Simulation summary

vdW-DF2 gives Au4InSbSn2 (I4/mmm, tetragonal) a density of states within about 0.2 eV of the Fermi energy of 0.491 states/eV per atom.

DFT-LDA predicts that CoGa2Hf6 (P-62m, hexagonal) (at 16 GPa) has a density of states within about 0.2 eV of the Fermi energy of 0.974 states/eV per atom.

DFT-LDA predicts that TaNi (Pm-3m) (on the lattice of TaCu) has a density of states within about 0.2 eV of the Fermi energy of 1.329 states/eV per atom and a highest spin moment of any atom of 0.000 μB.

r²SCAN predicts that LaIrPd (Imma) (+3% biaxial strain in the (001) plane) has a density of states within about 0.2 eV of the Fermi energy of 0.580 states/eV per atom, an E_strain of 13.38 meV atom⁻¹ and a mean in-plane stress (negative in compression) of 3.440 GPa.

LAK predicts that MoNi2Ga (P4/mmm) has a density of states within about 0.2 eV of the Fermi energy of 0.768 states/eV per atom and an average electron speed at the Fermi level of 3.865 10⁵ m/s.

rSCAN gives Ag4CuAl5 (P4/mmm) a density of states within about 0.2 eV of the Fermi energy of 0.351 states/eV per atom.

LDA+SOC gives Sr6IrO (P-31m) (+1.6% uniaxial strain along [0001], other dimensions held) a density of states within about 0.2 eV of the Fermi energy of 0.664 states/eV per atom, an E_strain of 1.894 meV atom⁻¹ and a σ (uniaxial, tension positive) of 1.021 GPa.

GGA-PBEsol predicts that Hf3Sn (Pm-3n, cubic) has a density of states within about 0.2 eV of the Fermi energy of 1.186 states/eV per atom, a VRH shear modulus G of 43.54 GPa, a Hill-averaged Young's modulus of 116.3 GPa, a stiffness matrix element C11 of 230.9 GPa, a stiffness matrix element C12 of 61.83 GPa and a stiffness matrix element C44 of 26.97 GPa.

OFR2 predicts that NiPd3InSb (P3m1) has a density of states within about 0.2 eV of the Fermi energy of 0.553 states/eV per atom.

WC gives Hf2Si (I4/mcm) (-1.5% uniaxial strain along [100]) a density of states within about 0.2 eV of the Fermi energy of 0.419 states/eV per atom.

r²SCAN predicts that SSbSc4SeTe (P2/m, monoclinic) has a density of states within about 0.2 eV of the Fermi energy of 0.488 states/eV per atom.

HSE gives CrPt6V (P-6m2, hexagonal) a density of states within about 0.2 eV of the Fermi energy of 0.662 states/eV per atom, a spin polarization near EF of 47.48 % and a highest spin moment of any atom of 3.499 μB.

TM gives Nb2Se3 (P21/m, monoclinic) (ε_biax = +3.6% in the (100) plane) a density of states within about 0.2 eV of the Fermi energy of 0.539 states/eV per atom.

GGA-PBEsol predicts that η2-AlCu has a density of states within about 0.2 eV of the Fermi energy of 0.210 states/eV per atom.

SOGGA predicts that F6PdTa (Fm-3m, cubic) (at 2 GPa) (remark: doubtful: the average over energy may be far from the value at the Fermi level itself, and can even change the other way) has a density of states within about 0.2 eV of the Fermi energy of 0.937 states/eV per atom.

r²SCAN predicts that Cu4MnS5 (I-4, tetragonal) has a density of states within about 0.2 eV of the Fermi energy of 0.501 states/eV per atom, a spin polarization near EF of 33.12 % and a highest spin moment of any atom of 2.515 μB.

GGA-PBEsol gives CeNiSi (I41md, tetragonal) a density of states within about 0.2 eV of the Fermi energy of 1.481 states/eV per atom, a VRH shear modulus G of 28.22 GPa, a Hill-averaged Young's modulus of 78.31 GPa, a stiffness matrix element C11 of 137.6 GPa, a stiffness matrix element C12 of 99.21 GPa and a stiffness matrix element C13 of 101.4 GPa.

r²SCAN gives Al3Fe5 (Im-3m, cubic) (+2% (001) biaxial strain, out-of-plane dimension fixed) a density of states within about 0.2 eV of the Fermi energy of 0.668 states/eV per atom, a spin polarization near EF of -49.63 % and a highest spin moment of any atom of 2.839 μB.

GGA-PBEsol predicts that AuAg6 (R-3m) (at 5 GPa) has a density of states within about 0.2 eV of the Fermi energy of 0.268 states/eV per atom.

GGA-PBEsol gives Hf2InN (R-3m, rhombohedral) a density of states within about 0.2 eV of the Fermi energy of 0.364 states/eV per atom.

GGA-PBEsol predicts that CaLaPd2Pb2 (P-3m1) has a density of states within about 0.2 eV of the Fermi energy of 0.513 states/eV per atom, a VRH shear modulus G of 29.19 GPa, a Hill-averaged Young's modulus of 76.87 GPa, a stiffness matrix element C11 of 141.6 GPa, a stiffness matrix element C12 of 83.32 GPa and a stiffness matrix element C13 of 44.69 GPa.

GGA-PBEsol predicts that AuPSn (C2, monoclinic) (using the AuSnAs cell parameters) has a density of states within about 0.2 eV of the Fermi energy of 0.126 states/eV per atom.

HSE gives Hf2Ti2Al3 (P6/mmm) (+3% uniaxial strain along [1-100], other dimensions held) a density of states within about 0.2 eV of the Fermi energy of 0.310 states/eV per atom.

GGA-PBEsol gives Y3Zn2Ga (P-3m1) a density of states within about 0.2 eV of the Fermi energy of 0.918 states/eV per atom, a VRH shear modulus G of 39.12 GPa, a Hill-averaged Young's modulus of 98.82 GPa, a stiffness matrix element C11 of 133.0 GPa, a stiffness matrix element C12 of 43.86 GPa and a stiffness matrix element C13 of 32.81 GPa.

AM05 gives PdRuSi (P4/nmm, tetragonal) a density of states within about 0.2 eV of the Fermi energy of 0.979 states/eV per atom.

PBEsol+SOC gives NbGe2O6 (P-31m) a density of states within about 0.2 eV of the Fermi energy of 0.356 states/eV per atom.

WC predicts that cubic CuLaO3 has a density of states within about 0.2 eV of the Fermi energy of 0.223 states/eV per atom.

rev-vdW-DF2 predicts that AuCu3-type Pd3Y has a density of states within about 0.2 eV of the Fermi energy of 0.516 states/eV per atom, an average electron speed at the Fermi level of 4.374 10⁵ m/s, a VRH shear modulus G of 59.28 GPa, a Hill-averaged Young's modulus of 155.4 GPa, a stiffness matrix element C11 of 193.0 GPa and a stiffness matrix element C12 of 109.0 GPa.

GGA-PBEsol gives Fe2Mn5Ni3 (C2/m, monoclinic) (using the Fe2Pt5Ni3 cell parameters) (remark: doubtful) a density of states within about 0.2 eV of the Fermi energy of 1.437 states/eV per atom and a spin polarization near EF of 0.31 %.

MS-B86bl gives Au4B (R-3m, rhombohedral) (ε_biax = -1.6% in the (0001) plane) a density of states within about 0.2 eV of the Fermi energy of 0.338 states/eV per atom.

DFT-LDA predicts that NbPd2 (Immm, orthorhombic) has a density of states within about 0.2 eV of the Fermi energy of 0.592 states/eV per atom and an average electron speed at the Fermi level of 5.719 10⁵ m/s.

GGA-PBEsol gives PSc5Se4 (I4/m, tetragonal) (-1.6% axial strain in the [100] direction) a density of states within about 0.2 eV of the Fermi energy of 0.500 states/eV per atom, an E_strain of 2.354 meV atom⁻¹ and a σ (uniaxial, tension positive) of -2.418 GPa.